DFT results

- Rh4P4SeS3 (R3): HSE03 (remark: doubtful: it includes the strain energy of another functional's geometry) ΔH_mix relative to RhPSe (P213) and RhPS (P213) 11.33 meV atom⁻¹